- Co₄InO₈ (cobalt indium oxide) in F4̄3m, (001) surface, 4.1 Å film: HSE06 (remark: doubtful: differences from other cells or methods may come from unequal k-meshes, smearings or other settings) ionization energy 7.29 eV